Simulation summary

1. cubic Si (space group Fd-3m), under equibiaxial tensile strain in the (110) plane, relaxed along the normal: DFT (r2SCAN) through-thickness strain at 0.8% equibiaxial strain -0.4 %, through-thickness strain at 2% equibiaxial strain -0.9 %, through-thickness strain at 4% equibiaxial strain -1.5 %, through-thickness strain at 6% equibiaxial strain -2.0 %, through-thickness strain at 8% equibiaxial strain -2.4 %, through-thickness strain at 10% equibiaxial strain -2.7 %
2. Ga2O3 (space group C2/m), β-gallia-type structure, axes b < c < a, β = 104°, in shear on (100) along [001], other stresses relaxed: DFT (r2SCAN) ε⊥ (normal to the slip plane) at shear strain γ = 1.4% 0.1 %, ε⊥ (normal to the slip plane) at shear strain γ = 3.5% 0.3 %, ε⊥ (normal to the slip plane) at shear strain γ = 7% 0.8 %, ε⊥ (normal to the slip plane) at shear strain γ = 10.5% 1.4 %, ε⊥ (normal to the slip plane) at shear strain γ = 14% 2.3 %, ε⊥ (normal to the slip plane) at shear strain γ = 17.5% 3.3 %
3. hexagonal Ru (space group P6_3/mmc), under equibiaxial tensile strain in the (0001) plane, relaxed along the normal: DFT (r2SCAN) through-thickness strain at 12% equibiaxial strain -7.8 %, through-thickness strain at 14% equibiaxial strain -9.5 %, through-thickness strain at 16% equibiaxial strain -11.7 %
4. cubic W (space group Im-3m), [-1-11] shear on (112) at fixed hydrostatic p = 8 GPa, other σij relaxed, σ and ε taken with respect to the unsheared state at p: DFT (r2SCAN) ε⊥ (normal to the slip plane) at shear strain γ = 19.2% 1.8 %, ε⊥ (normal to the slip plane) at shear strain γ = 21% 2.0 %
5. cubic GaAs (space group F-43m), under equibiaxial tensile strain in the (111) plane, relaxed along the normal: DFT (r2SCAN) through-thickness strain at 0.8% equibiaxial strain -0.3 %, through-thickness strain at 2% equibiaxial strain -0.8 %, through-thickness strain at 4% equibiaxial strain -1.5 %, through-thickness strain at 6% equibiaxial strain -2.2 %, through-thickness strain at 8% equibiaxial strain -2.9 %, through-thickness strain at 10% equibiaxial strain -3.5 %
6. trigonal SiO2 (space group P3_121), α-quartz structure, (01-11)[-12-1-3] shear, all other stress components relaxed: DFT (r2SCAN) (remark: the indices depend on the axes' setting, which may be turned 180° about c from the usual one) ε⊥ (normal to the slip plane) at shear strain γ = 21% -1.6 %, ε⊥ (normal to the slip plane) at shear strain γ = 24.5% -2.2 %, ε⊥ (normal to the slip plane) at shear strain γ = 28% -2.6 %, ε⊥ (normal to the slip plane) at shear strain γ = 31.5% -3.1 %, ε⊥ (normal to the slip plane) at shear strain γ = 35% -3.7 %, ε⊥ (normal to the slip plane) at shear strain γ = 38.5% -4.4 %
7. TiN (space group Fm-3m), in shear on (001) along [110], other stresses relaxed: DFT (r2SCAN) ε⊥ (normal to the slip plane) at shear strain γ = 1.4% 0.0 %, ε⊥ (normal to the slip plane) at shear strain γ = 3.5% 0.0 %, ε⊥ (normal to the slip plane) at shear strain γ = 7% 0.1 %, ε⊥ (normal to the slip plane) at shear strain γ = 10.5% 0.3 %, ε⊥ (normal to the slip plane) at shear strain γ = 14% 0.6 %, ε⊥ (normal to the slip plane) at shear strain γ = 17.5% 1.2 %
8. AlN (space group P63mc), ordered alloy with Sc on 1 of 2 Al sites, wurtzite structure, neutral AlScN2 cell of symmetry P3m1, Sc fills whole (0001) planes, in shear on (10-10) along [-12-10], other stresses relaxed: DFT (r2SCAN) ε⊥ (normal to the slip plane) at shear strain γ = 17.5% 3.5 %, ε⊥ (normal to the slip plane) at shear strain γ = 19.2% 4.1 %, ε⊥ (normal to the slip plane) at shear strain γ = 21% 5.0 %
9. tetragonal MoSi2 (space group I4/mmm), C11b structure, (010)[100] shear, all other stress components relaxed: DFT (r2SCAN) (remark: past the first instability in r2SCAN) ε⊥ (normal to the slip plane) at shear strain γ = 17.5% 2.8 %, ε⊥ (normal to the slip plane) at shear strain γ = 21% 3.9 %, ε⊥ (normal to the slip plane) at shear strain γ = 24.5% 5.2 %, ε⊥ (normal to the slip plane) at shear strain γ = 28% 6.7 %, ε⊥ (normal to the slip plane) at shear strain γ = 31.5% 8.4 %, ε⊥ (normal to the slip plane) at shear strain γ = 35% 11.6 %
10. cubic CoSi2 (space group Fm-3m), fluorite-type structure, under a constant hydrostatic pressure of 4 GPa, in shear on (001) along [110], other stresses relaxed, stress and strain counted from the hydrostatic state: DFT (r2SCAN) (remark: the structure may change to another form before the highest stress; past the first instability in r2SCAN) ε⊥ (normal to the slip plane) at shear strain γ = 14.9% -1.7 %, ε⊥ (normal to the slip plane) at shear strain γ = 15.8% -1.8 %, ε⊥ (normal to the slip plane) at shear strain γ = 16.6% -1.9 %, ε⊥ (normal to the slip plane) at shear strain γ = 17.5% -1.9 %, ε⊥ (normal to the slip plane) at shear strain γ = 21% -2.0 %, ε⊥ (normal to the slip plane) at shear strain γ = 24.5% -1.8 %
11. cubic Mo (space group Im-3m), [-1-11] shear on (112) at fixed hydrostatic p = 8 GPa, other σij relaxed, σ and ε taken with respect to the unsheared state at p: DFT (r2SCAN) ε⊥ (normal to the slip plane) at shear strain γ = 1.4% -0.1 %, ε⊥ (normal to the slip plane) at shear strain γ = 3.5% -0.3 %, ε⊥ (normal to the slip plane) at shear strain γ = 7% -0.3 %, ε⊥ (normal to the slip plane) at shear strain γ = 10.5% -0.2 %, ε⊥ (normal to the slip plane) at shear strain γ = 14% 0.1 %, ε⊥ (normal to the slip plane) at shear strain γ = 17.5% 0.5 %
12. cubic AlRh (space group Pm-3m), pure shear stress on the (112) plane in the [-1-11] direction: DFT (r2SCAN) ε⊥ (normal to the slip plane) at shear strain γ = 1.4% 0.0 %, ε⊥ (normal to the slip plane) at shear strain γ = 3.5% 0.3 %, ε⊥ (normal to the slip plane) at shear strain γ = 7% 1.1 %, ε⊥ (normal to the slip plane) at shear strain γ = 10.5% 1.9 %, ε⊥ (normal to the slip plane) at shear strain γ = 14% 2.5 %, ε⊥ (normal to the slip plane) at shear strain γ = 17.5% 3.1 %